Relaxed structures from a DFT study of Rh(Me-amd)(CO)2 adsorbed on Rh(111) precovered with 1.9 Me-amd per nm²

They can include metastable forms and reference structures, such as a clean host or a free molecule. Learned potentials proposed many of the starting structures, and made any amorphous part.

A slab (C18H36N8O2Rh101), relaxed in rev-vdW-DF2 with the first 50 atoms held:
165
Lattice="13.4753 0 0 -6.7377 11.67 0 0 0 25" pbc="T T F"
Rh 0 1.556 6
Rh 2.695 1.556 6
Rh 5.39 1.556 6
Rh 8.085 1.556 6
Rh 10.78 1.556 6
Rh -1.347 3.89 6
Rh 1.348 3.89 6
Rh 4.043 3.89 6
Rh 6.738 3.89 6
Rh 9.433 3.89 6
Rh -2.695 6.224 6
Rh 0 6.224 6
Rh 2.695 6.224 6
Rh 5.39 6.224 6
Rh 8.085 6.224 6
Rh -4.043 8.558 6
Rh -1.347 8.558 6
Rh 1.348 8.558 6
Rh 4.043 8.558 6
Rh 6.738 8.558 6
Rh -5.39 10.892 6
Rh -2.695 10.892 6
Rh 0 10.892 6
Rh 2.695 10.892 6
Rh 5.39 10.892 6
Rh 1.348 0.778 8.2
Rh 4.043 0.778 8.2
Rh 6.738 0.778 8.2
Rh 9.433 0.778 8.2
Rh 12.128 0.778 8.2
Rh 0 3.112 8.2
Rh 2.695 3.112 8.2
Rh 5.39 3.112 8.2
Rh 8.085 3.112 8.2
Rh 10.78 3.112 8.2
Rh -1.347 5.446 8.2
Rh 1.348 5.446 8.2
Rh 4.043 5.446 8.2
Rh 6.738 5.446 8.2
Rh 9.433 5.446 8.2
Rh -2.695 7.78 8.2
Rh 0 7.78 8.2
Rh 2.695 7.78 8.2
Rh 5.39 7.78 8.2
Rh 8.085 7.78 8.2
Rh -4.043 10.114 8.2
Rh -1.347 10.114 8.2
Rh 1.348 10.114 8.2
Rh 4.043 10.114 8.2
Rh 6.738 10.114 8.2
Rh 4.036 2.331 10.347
Rh 9.44 2.336 10.345
Rh -1.347 7.002 10.347
Rh 5.393 9.339 10.345
Rh 0.006 0.016 10.389
Rh -1.342 2.33 10.374
Rh 1.339 2.33 10.37
Rh 6.734 2.346 10.372
Rh -2.678 4.659 10.386
Rh -0.005 4.663 10.366
Rh 2.679 4.662 10.365
Rh 5.384 4.665 10.377
Rh 8.075 4.661 10.377
Rh -4.046 7.011 10.383
Rh 1.346 7.018 10.383
Rh 4.048 6.992 10.37
Rh 6.722 6.992 10.37
Rh -5.377 9.329 10.375
Rh -2.693 9.336 10.371
Rh 0.013 9.327 10.367
Rh 2.698 9.333 10.371
Rh -4.025 11.658 10.383
Rh -1.35 11.66 10.371
Rh 1.36 11.665 10.367
Rh 4.035 11.664 10.375
Rh 2.713 1.545 12.522
Rh 10.754 1.539 12.509
Rh 5.376 1.561 12.506
Rh 8.071 1.559 12.502
Rh 1.37 3.91 12.536
Rh 4.007 3.874 12.517
Rh 9.41 3.887 12.509
Rh -2.693 6.232 12.52
Rh -0.008 6.234 12.53
Rh 2.686 6.208 12.509
Rh 8.097 6.231 12.502
Rh -1.335 8.54 12.5
Rh 4.057 8.549 12.498
Rh 6.725 8.56 12.51
Rh -5.405 10.88 12.522
Rh -0.01 10.904 12.492
Rh 5.387 10.868 12.517
Rh 6.726 3.895 12.643
Rh 5.394 6.214 12.641
Rh -4.045 8.557 12.64
Rh 1.354 8.572 12.642
Rh 2.688 10.896 12.637
Rh 0.016 1.517 12.732
Rh -1.408 3.904 12.738
Rh -2.694 10.876 12.656
C 0.034 1.278 14.628
C -1.805 3.704 14.607
N 6.667 4.059 14.679
N 5.438 6.042 14.681
N -3.986 8.719 14.674
N 1.416 8.791 14.674
N -2.554 10.557 14.676
N 2.622 10.785 14.669
H 10.139 1.056 14.785
H 7.523 2.154 14.797
Rh 0.195 3.312 14.798
H 0.031 7.232 14.822
H 7.89 7.384 14.814
H 4.038 7.589 14.79
H 5.294 0.649 14.857
H 3.611 2.276 15.152
C 6.114 5.087 15.33
C -3.15 9.541 15.314
C 2.098 9.744 15.321
C 9.999 0.179 15.44
C 8.723 7.742 15.442
C -1.594 11.376 15.408
C 7.351 3.025 15.454
O 10.841 3.749 15.46
C 4.749 7.07 15.454
C 0.784 7.737 15.451
H -0.603 10.882 15.477
O 0.013 0.542 15.562
H 9.33 6.856 15.715
H 8.338 3.359 15.818
H 1.501 6.957 15.765
H 4.261 11.558 15.809
H 5.442 7.836 15.854
N 1.923 3.187 15.952
C 3.01 2.26 16.081
H 2.632 1.229 16.21
H 9.374 0.507 16.289
H 6.739 2.678 16.306
H 4.165 6.637 16.288
H 0.261 8.133 16.34
N 0.39 4.689 16.355
H 8.287 8.186 16.354
H -1.943 11.629 16.423
H -1.272 5.922 16.588
C 1.475 4.057 16.843
C 6.276 5.173 16.834
C -2.854 9.316 16.782
C 2.288 9.639 16.82
H 3.672 2.499 16.932
H -1.789 9.483 16.987
H 7.267 4.811 17.135
H -3.097 8.293 17.086
H 2.299 8.592 17.142
H 3.235 10.1 17.124
C -0.568 5.351 17.209
H 6.167 6.201 17.191
H 5.525 4.552 17.352
H -3.429 10.008 17.419
H 1.477 10.151 17.368
H -1.163 4.643 17.816
H -0.069 6.059 17.896
C 2.042 4.314 18.207
H 3.042 3.88 18.319
H 2.103 5.395 18.399
H 1.39 3.878 18.981

A slab (C18H36N8O2Rh101), relaxed in rev-vdW-DF2 with the first 50 atoms held:
165
Lattice="13.4753 0 0 -6.7377 11.67 0 0 0 25" pbc="T T F"
Rh 0 1.556 6
Rh 2.695 1.556 6
Rh 5.39 1.556 6
Rh 8.085 1.556 6
Rh 10.78 1.556 6
Rh -1.347 3.89 6
Rh 1.348 3.89 6
Rh 4.043 3.89 6
Rh 6.738 3.89 6
Rh 9.433 3.89 6
Rh -2.695 6.224 6
Rh 0 6.224 6
Rh 2.695 6.224 6
Rh 5.39 6.224 6
Rh 8.085 6.224 6
Rh -4.043 8.558 6
Rh -1.347 8.558 6
Rh 1.348 8.558 6
Rh 4.043 8.558 6
Rh 6.738 8.558 6
Rh -5.39 10.892 6
Rh -2.695 10.892 6
Rh 0 10.892 6
Rh 2.695 10.892 6
Rh 5.39 10.892 6
Rh 1.348 0.778 8.2
Rh 4.043 0.778 8.2
Rh 6.738 0.778 8.2
Rh 9.433 0.778 8.2
Rh 12.128 0.778 8.2
Rh 0 3.112 8.2
Rh 2.695 3.112 8.2
Rh 5.39 3.112 8.2
Rh 8.085 3.112 8.2
Rh 10.78 3.112 8.2
Rh -1.347 5.446 8.2
Rh 1.348 5.446 8.2
Rh 4.043 5.446 8.2
Rh 6.738 5.446 8.2
Rh 9.433 5.446 8.2
Rh -2.695 7.78 8.2
Rh 0 7.78 8.2
Rh 2.695 7.78 8.2
Rh 5.39 7.78 8.2
Rh 8.085 7.78 8.2
Rh -4.043 10.114 8.2
Rh -1.347 10.114 8.2
Rh 1.348 10.114 8.2
Rh 4.043 10.114 8.2
Rh 6.738 10.114 8.2
Rh 4.036 2.331 10.348
Rh 9.44 2.336 10.345
Rh -1.347 7.002 10.347
Rh 5.393 9.339 10.345
Rh 0.006 0.016 10.39
Rh -1.342 2.33 10.375
Rh 1.339 2.33 10.37
Rh 6.734 2.346 10.372
Rh -2.678 4.659 10.386
Rh -0.005 4.663 10.365
Rh 2.68 4.662 10.364
Rh 5.384 4.665 10.377
Rh 8.075 4.661 10.377
Rh -4.047 7.011 10.383
Rh 1.346 7.018 10.383
Rh 4.048 6.992 10.37
Rh 6.722 6.992 10.37
Rh -5.377 9.329 10.375
Rh -2.693 9.336 10.37
Rh 0.013 9.327 10.367
Rh 2.698 9.333 10.371
Rh -4.025 11.657 10.383
Rh -1.35 11.66 10.371
Rh 1.36 11.665 10.367
Rh 4.035 11.664 10.375
Rh 2.713 1.544 12.523
Rh 10.753 1.539 12.509
Rh 5.376 1.561 12.506
Rh 8.071 1.559 12.502
Rh 1.37 3.91 12.535
Rh 4.007 3.873 12.517
Rh 9.41 3.887 12.509
Rh -2.693 6.232 12.52
Rh -0.008 6.234 12.529
Rh 2.686 6.207 12.508
Rh 8.097 6.23 12.502
Rh -1.335 8.54 12.5
Rh 4.056 8.549 12.498
Rh 6.724 8.56 12.51
Rh -5.405 10.88 12.522
Rh -0.009 10.904 12.492
Rh 5.387 10.868 12.517
Rh 6.726 3.895 12.643
Rh 5.394 6.214 12.64
Rh -4.045 8.557 12.639
Rh 1.353 8.571 12.642
Rh 2.688 10.895 12.638
Rh 0.015 1.517 12.732
Rh -1.408 3.905 12.739
Rh -2.694 10.875 12.656
C 0.026 1.277 14.627
C -1.801 3.71 14.611
N 6.669 4.061 14.68
N 5.436 6.042 14.68
N -3.988 8.721 14.673
N 1.414 8.788 14.674
N -2.547 10.552 14.675
N 2.619 10.783 14.67
H 10.135 1.054 14.786
H 7.529 2.158 14.798
Rh 0.198 3.312 14.795
H 0.029 7.228 14.82
H 7.881 7.394 14.813
H 4.03 7.584 14.79
H 5.32 0.632 14.853
H 3.42 1.99 15.111
C 6.115 5.089 15.33
C -3.15 9.54 15.313
C 2.094 9.741 15.321
C 9.994 0.177 15.441
C 8.715 7.749 15.441
C -1.584 11.366 15.409
C 7.356 3.029 15.454
O 10.847 3.759 15.465
C 4.744 7.068 15.454
C 0.781 7.733 15.451
H -0.6 10.861 15.492
O -0.002 0.544 15.563
H 9.318 6.861 15.716
H 8.343 3.365 15.817
H 1.498 6.952 15.765
H 4.254 11.557 15.814
N 1.932 3.173 15.935
H 5.435 7.837 15.852
C 2.967 2.191 16.099
H 9.366 0.506 16.289
H 6.745 2.682 16.307
H 4.163 6.633 16.288
H 0.258 8.129 16.339
N 0.407 4.676 16.367
H 8.279 8.196 16.352
H -1.94 11.631 16.419
H 2.57 1.234 16.486
H -1.248 5.916 16.613
H 3.769 2.542 16.774
C 6.276 5.178 16.833
C -2.858 9.315 16.783
C 2.282 9.636 16.821
C 1.473 4.014 16.851
H -1.793 9.481 16.991
H 7.26 4.802 17.139
H -3.103 8.293 17.087
H 2.296 8.589 17.142
H 3.227 10.1 17.127
C -0.545 5.34 17.229
H 6.185 6.211 17.184
H 5.512 4.575 17.354
H -3.434 10.009 17.417
H 1.469 10.145 17.367
H -1.14 4.631 17.834
H -0.039 6.041 17.917
C 2.014 4.194 18.236
H 3.019 3.767 18.334
H 2.054 5.261 18.502
H 1.358 3.696 18.969

A slab (C18H36N8O2Rh101), relaxed in rev-vdW-DF2 with the first 50 atoms held:
165
Lattice="13.4753 0 0 -6.7377 11.67 0 0 0 25" pbc="T T F"
Rh 0 1.556 6
Rh 2.695 1.556 6
Rh 5.39 1.556 6
Rh 8.085 1.556 6
Rh 10.78 1.556 6
Rh -1.347 3.89 6
Rh 1.348 3.89 6
Rh 4.043 3.89 6
Rh 6.738 3.89 6
Rh 9.433 3.89 6
Rh -2.695 6.224 6
Rh 0 6.224 6
Rh 2.695 6.224 6
Rh 5.39 6.224 6
Rh 8.085 6.224 6
Rh -4.043 8.558 6
Rh -1.347 8.558 6
Rh 1.348 8.558 6
Rh 4.043 8.558 6
Rh 6.738 8.558 6
Rh -5.39 10.892 6
Rh -2.695 10.892 6
Rh 0 10.892 6
Rh 2.695 10.892 6
Rh 5.39 10.892 6
Rh 1.348 0.778 8.2
Rh 4.043 0.778 8.2
Rh 6.738 0.778 8.2
Rh 9.433 0.778 8.2
Rh 12.128 0.778 8.2
Rh 0 3.112 8.2
Rh 2.695 3.112 8.2
Rh 5.39 3.112 8.2
Rh 8.085 3.112 8.2
Rh 10.78 3.112 8.2
Rh -1.347 5.446 8.2
Rh 1.348 5.446 8.2
Rh 4.043 5.446 8.2
Rh 6.738 5.446 8.2
Rh 9.433 5.446 8.2
Rh -2.695 7.78 8.2
Rh 0 7.78 8.2
Rh 2.695 7.78 8.2
Rh 5.39 7.78 8.2
Rh 8.085 7.78 8.2
Rh -4.043 10.114 8.2
Rh -1.347 10.114 8.2
Rh 1.348 10.114 8.2
Rh 4.043 10.114 8.2
Rh 6.738 10.114 8.2
Rh 4.038 2.327 10.347
Rh 9.433 2.344 10.341
Rh 1.34 7.009 10.344
Rh 4.05 6.993 10.338
Rh -2.705 9.327 10.345
Rh 8.086 0.004 10.367
Rh -1.348 2.346 10.376
Rh 6.739 2.345 10.361
Rh 1.34 2.353 10.386
Rh -0.006 4.662 10.365
Rh 2.684 4.659 10.364
Rh 5.405 4.664 10.372
Rh 8.086 4.676 10.378
Rh 10.772 4.677 10.368
Rh -1.355 6.997 10.352
Rh 6.764 7.011 10.425
Rh 5.404 9.327 10.353
Rh 8.088 9.327 10.391
Rh -0.008 9.352 10.373
Rh 2.697 9.356 10.368
Rh -6.721 11.665 10.376
Rh -4.057 11.663 10.375
Rh -1.335 11.663 10.372
Rh 4.037 11.665 10.368
Rh 9.442 6.977 10.452
Rh -0.005 1.535 12.522
Rh 10.749 1.53 12.498
Rh 2.692 1.563 12.515
Rh 5.371 1.553 12.501
Rh 8.083 1.571 12.494
Rh 4.02 3.886 12.51
Rh 9.401 3.88 12.511
Rh 2.703 6.236 12.497
Rh 5.353 6.224 12.508
Rh 0.054 6.254 12.454
Rh 1.349 8.539 12.502
Rh -4.035 8.568 12.531
Rh -1.343 8.588 12.514
Rh 4.017 8.55 12.492
Rh -2.697 10.898 12.5
Rh 5.364 10.898 12.494
Rh 6.706 3.877 12.617
Rh 6.699 8.578 12.642
Rh 0.008 10.896 12.645
Rh 2.677 10.889 12.641
Rh -1.407 3.799 12.652
Rh 1.359 3.91 12.703
Rh 8.063 6.197 12.704
Rh -5.405 10.879 12.676
Rh -2.66 6.287 12.812
C -1.976 3.73 14.503
N 6.776 3.878 14.65
C -1.967 6.877 14.578
H 5.455 2.257 14.71
Rh -0.725 5.309 14.685
N 7.95 5.888 14.738
H 4.423 8.326 14.712
N 6.429 8.957 14.654
N -5.41 10.598 14.71
N 0.211 10.898 14.686
N 2.537 11.037 14.674
N 1.123 4.141 14.843
H -1.805 10.39 14.805
H 4.625 10.988 14.801
H 2.893 0.302 14.855
H 8.829 7.765 15.015
H 1.485 8.194 15.026
H 0.628 2.123 15.105
H 3.803 4.592 15.221
H 5.606 7.11 15.249
C 7.468 4.792 15.335
O -2.075 7.8 15.337
C 5.373 8.19 15.284
C 7.208 9.792 15.347
C 1.371 11.072 15.328
C 6.211 2.74 15.36
O 10.928 3.192 15.402
C 1.779 5.237 15.433
C 3.764 11.259 15.434
N 0.962 6.246 15.549
C -1.019 10.792 15.461
C -4.441 11.33 15.52
H 6.976 1.977 15.594
H 2.306 2.521 15.554
C 1.264 2.886 15.581
C 8.555 6.886 15.61
H 10.626 0.651 15.716
H 5.374 0.105 15.835
C 1.302 7.587 15.943
C 3.178 5.133 15.951
H -3.749 10.644 16.04
H 3.625 6.12 16.122
H 9.473 6.514 16.091
H 1.81 0.304 16.273
H 5.694 3.04 16.29
H 5.156 8.492 16.321
H -0.924 10.092 16.308
H 3.806 10.634 16.344
H 7.854 7.198 16.404
H 0.443 8.031 16.466
H 0.947 3.011 16.636
H 2.197 7.636 16.585
C 7.718 4.591 16.814
C 1.385 11.321 16.822
H 3.188 4.573 16.903
C 7.177 9.853 16.859
H 8.823 0.462 17.063
H 7.616 3.541 17.101
H 8.736 4.909 17.074
H 6.791 10.827 17.201
H 0.397 11.599 17.2
H 6.568 9.065 17.308
H -5.28 9.748 17.259
H 7.018 5.185 17.426
H 1.719 10.426 17.373

A slab (C18H36N8O2Rh101), relaxed in rev-vdW-DF2 with the first 50 atoms held:
165
Lattice="13.4753 0 0 -6.7377 11.67 0 0 0 25" pbc="T T F"
Rh 0 1.556 6
Rh 2.695 1.556 6
Rh 5.39 1.556 6
Rh 8.085 1.556 6
Rh 10.78 1.556 6
Rh -1.347 3.89 6
Rh 1.348 3.89 6
Rh 4.043 3.89 6
Rh 6.738 3.89 6
Rh 9.433 3.89 6
Rh -2.695 6.224 6
Rh 0 6.224 6
Rh 2.695 6.224 6
Rh 5.39 6.224 6
Rh 8.085 6.224 6
Rh -4.043 8.558 6
Rh -1.347 8.558 6
Rh 1.348 8.558 6
Rh 4.043 8.558 6
Rh 6.738 8.558 6
Rh -5.39 10.892 6
Rh -2.695 10.892 6
Rh 0 10.892 6
Rh 2.695 10.892 6
Rh 5.39 10.892 6
Rh 1.348 0.778 8.2
Rh 4.043 0.778 8.2
Rh 6.738 0.778 8.2
Rh 9.433 0.778 8.2
Rh 12.128 0.778 8.2
Rh 0 3.112 8.2
Rh 2.695 3.112 8.2
Rh 5.39 3.112 8.2
Rh 8.085 3.112 8.2
Rh 10.78 3.112 8.2
Rh -1.347 5.446 8.2
Rh 1.348 5.446 8.2
Rh 4.043 5.446 8.2
Rh 6.738 5.446 8.2
Rh 9.433 5.446 8.2
Rh -2.695 7.78 8.2
Rh 0 7.78 8.2
Rh 2.695 7.78 8.2
Rh 5.39 7.78 8.2
Rh 8.085 7.78 8.2
Rh -4.043 10.114 8.2
Rh -1.347 10.114 8.2
Rh 1.348 10.114 8.2
Rh 4.043 10.114 8.2
Rh 6.738 10.114 8.2
Rh 2.694 -0.001 10.347
Rh 9.434 2.333 10.345
Rh -1.346 6.997 10.348
Rh 4.038 6.997 10.342
Rh -0.004 0.016 10.384
Rh 5.395 0.001 10.369
Rh -1.343 2.331 10.371
Rh 1.342 2.333 10.374
Rh 4.059 2.315 10.39
Rh 6.734 2.331 10.372
Rh -2.68 4.658 10.383
Rh -0.005 4.661 10.368
Rh 2.685 4.651 10.37
Rh 5.399 4.658 10.371
Rh 8.074 4.667 10.376
Rh -4.043 7.012 10.379
Rh 1.342 7.012 10.381
Rh 6.737 7.018 10.369
Rh -5.391 9.341 10.373
Rh -2.708 9.329 10.38
Rh 0.011 9.324 10.37
Rh 2.697 9.333 10.37
Rh 5.403 9.333 10.372
Rh 1.36 11.661 10.361
Rh 4.033 11.659 10.375
Rh 2.717 1.544 12.53
Rh 10.761 1.538 12.506
Rh 8.095 1.555 12.496
Rh 1.368 3.915 12.541
Rh 4.015 3.904 12.527
Rh 9.409 3.885 12.508
Rh -2.695 6.229 12.517
Rh -0.011 6.24 12.529
Rh 2.699 6.21 12.515
Rh 5.371 6.226 12.507
Rh 8.084 6.205 12.503
Rh 4.052 8.536 12.497
Rh -1.349 8.556 12.511
Rh -5.375 10.904 12.514
Rh -2.706 10.899 12.511
Rh -0.019 10.886 12.489
Rh 5.383 10.882 12.507
Rh 6.724 3.899 12.631
Rh 6.743 8.549 12.633
Rh -4.045 8.554 12.646
Rh 1.357 8.573 12.65
Rh 2.691 10.897 12.632
Rh 0.021 1.517 12.731
Rh 5.406 1.571 12.668
Rh -1.408 3.906 12.732
C -0.04 1.263 14.621
C -1.841 3.676 14.592
N 5.953 1.578 14.661
N 6.66 3.799 14.667
H 7.245 5.809 14.747
N -4.249 8.549 14.682
N 6.896 8.625 14.665
N 1.548 8.719 14.675
N 2.542 10.826 14.666
H -1.044 11.169 14.672
H 9.745 1.195 14.775
Rh 0.158 3.29 14.801
H 0.43 6.955 14.836
H -2.212 8.102 14.833
H 4.826 8.364 14.811
H 3.262 1.791 15.258
C 6.388 2.667 15.316
C 8.061 8.713 15.317
C 2.136 9.733 15.319
C 5.835 0.321 15.397
C 9.756 0.307 15.43
O 10.791 3.695 15.434
C 7.1 4.96 15.435
C 1.122 7.559 15.445
C 5.658 8.749 15.427
O -0.117 0.519 15.55
C -3.022 8.492 15.472
H 1.969 6.894 15.704
H 5.436 9.803 15.675
H 10.793 0.179 15.788
H -2.708 9.492 15.829
H 8.063 4.773 15.944
H 6.741 0.089 15.981
N 1.846 3.114 15.993
H 4.956 0.309 16.07
C 2.814 2.075 16.226
H 6.344 5.274 16.179
H 9.103 0.533 16.292
H -3.121 7.812 16.337
N 0.34 4.651 16.378
H 0.589 7.849 16.367
H 5.682 8.152 16.356
H -1.291 5.932 16.556
H 2.356 1.171 16.67
C 6.606 2.631 16.813
C 8.045 9.018 16.8
C 2.357 9.623 16.814
H 3.628 2.421 16.886
C 1.359 3.95 16.903
H 7.682 2.694 17.042
H 7.257 9.747 17.025
H 2.666 8.603 17.078
H -4.477 9.443 17.129
C -0.635 5.331 17.2
H 3.135 10.313 17.155
H 6.204 1.726 17.275
H 6.127 3.499 17.288
H 7.854 8.111 17.398
H 1.434 9.844 17.377
H -1.278 4.633 17.768
H -0.145 6.012 17.919
C 1.828 4.074 18.32
H 2.844 3.679 18.439
H 1.812 5.123 18.646
H 1.162 3.506 18.991

A slab (C18H36N8O2Rh101), relaxed in rev-vdW-DF2 with the first 50 atoms held:
165
Lattice="13.4753 0 0 -6.7377 11.67 0 0 0 25" pbc="T T F"
Rh 0 1.556 6
Rh 2.695 1.556 6
Rh 5.39 1.556 6
Rh 8.085 1.556 6
Rh 10.78 1.556 6
Rh -1.347 3.89 6
Rh 1.348 3.89 6
Rh 4.043 3.89 6
Rh 6.738 3.89 6
Rh 9.433 3.89 6
Rh -2.695 6.224 6
Rh 0 6.224 6
Rh 2.695 6.224 6
Rh 5.39 6.224 6
Rh 8.085 6.224 6
Rh -4.043 8.558 6
Rh -1.347 8.558 6
Rh 1.348 8.558 6
Rh 4.043 8.558 6
Rh 6.738 8.558 6
Rh -5.39 10.892 6
Rh -2.695 10.892 6
Rh 0 10.892 6
Rh 2.695 10.892 6
Rh 5.39 10.892 6
Rh 1.348 0.778 8.2
Rh 4.043 0.778 8.2
Rh 6.738 0.778 8.2
Rh 9.433 0.778 8.2
Rh 12.128 0.778 8.2
Rh 0 3.112 8.2
Rh 2.695 3.112 8.2
Rh 5.39 3.112 8.2
Rh 8.085 3.112 8.2
Rh 10.78 3.112 8.2
Rh -1.347 5.446 8.2
Rh 1.348 5.446 8.2
Rh 4.043 5.446 8.2
Rh 6.738 5.446 8.2
Rh 9.433 5.446 8.2
Rh -2.695 7.78 8.2
Rh 0 7.78 8.2
Rh 2.695 7.78 8.2
Rh 5.39 7.78 8.2
Rh 8.085 7.78 8.2
Rh -4.043 10.114 8.2
Rh -1.347 10.114 8.2
Rh 1.348 10.114 8.2
Rh 4.043 10.114 8.2
Rh 6.738 10.114 8.2
Rh -1.344 2.333 10.347
Rh 4.045 2.337 10.347
Rh 1.347 7.002 10.339
Rh 9.431 6.992 10.335
Rh 0.004 0.02 10.389
Rh 2.7 0 10.38
Rh 8.074 0.01 10.374
Rh 1.346 2.339 10.372
Rh 6.746 2.325 10.372
Rh 9.427 2.334 10.366
Rh -2.68 4.645 10.419
Rh -0.003 4.664 10.372
Rh 2.69 4.668 10.358
Rh 5.397 4.69 10.376
Rh 8.1 4.667 10.367
Rh -1.348 7.01 10.377
Rh 4.048 7.004 10.366
Rh 6.724 7.009 10.391
Rh -5.394 9.342 10.352
Rh -2.696 9.335 10.374
Rh -0.009 9.333 10.373
Rh 2.706 9.328 10.367
Rh 5.389 9.321 10.401
Rh -1.373 11.656 10.383
Rh 4.054 11.659 10.357
Rh 10.745 1.532 12.471
Rh 2.705 1.568 12.511
Rh 5.373 1.565 12.521
Rh 4.05 3.884 12.502
Rh 6.706 3.896 12.499
Rh -2.687 6.211 12.512
Rh -0.001 6.229 12.508
Rh 2.678 6.228 12.49
Rh 8.09 6.224 12.503
Rh -3.999 8.485 12.469
Rh 1.339 8.552 12.5
Rh 0.006 10.9 12.511
Rh 2.674 10.884 12.497
Rh 5.344 10.92 12.545
Rh -0.018 1.589 12.598
Rh -1.352 3.851 12.619
Rh 1.375 3.922 12.605
Rh 9.415 3.895 12.638
Rh 5.391 6.244 12.638
Rh 4.025 8.538 12.634
Rh -5.391 10.931 12.583
Rh 8.069 1.575 12.652
Rh -1.345 8.574 12.671
Rh 6.816 8.585 12.691
Rh -2.693 10.888 12.669
C 6.9 10.113 14.148
N -0.648 2.627 14.424
H 10.919 1.693 14.542
N 1.284 3.889 14.632
N 8.163 1.758 14.694
N 9.238 3.828 14.677
H -3.07 5.564 14.749
N 5.312 6.4 14.675
N 4.016 8.337 14.667
N -1.396 8.734 14.73
Rh -4.785 9.469 14.697
H 6.736 4.876 14.774
H -0.481 6.848 14.781
H 3.135 10.23 14.778
N -2.818 10.604 14.769
O 6.001 10.609 14.832
H 0.644 11.492 14.833
H 2.84 0.72 14.932
H 2.697 5.403 14.853
C 11.788 1.928 15.193
C 0.37 3.131 15.198
C 8.625 2.839 15.335
C 4.62 7.343 15.325
C 2.305 4.549 15.431
C 9.803 4.941 15.435
C 6.032 5.393 15.448
C 3.325 9.365 15.436
C -1.97 9.71 15.403
C 3.602 0.172 15.508
C 7.587 0.683 15.492
C -0.696 7.681 15.472
H 4.491 0.824 15.591
H 12.145 0.969 15.596
H 3.158 3.873 15.633
H 2.341 9.013 15.803
H 5.354 4.62 15.859
H 9.029 5.593 15.874
H 0.272 8.034 15.873
H 6.628 0.98 15.958
H 11.397 2.566 16.003
H 10.481 4.596 16.239
C 8.443 8.396 16.188
H 8.274 0.342 16.289
H 6.616 5.839 16.269
H -1.317 7.285 16.294
H 3.93 9.727 16.284
H 1.903 4.934 16.383
H -3.544 11.636 16.511
C 0.443 2.778 16.663
H 0.217 1.711 16.802
C 8.44 2.924 16.835
C 4.507 7.284 16.833
C -1.737 9.894 16.884
H 7.426 2.605 17.115
H 1.44 2.97 17.069
O 8.15 7.737 17.109
H -1.307 10.888 17.073
H 8.588 3.941 17.209
H 4.645 6.264 17.206
H 3.523 7.637 17.164
H -0.288 3.348 17.259
H 5.273 7.921 17.306
H -1.051 9.148 17.291
H 9.146 2.259 17.361
H -2.685 9.832 17.438
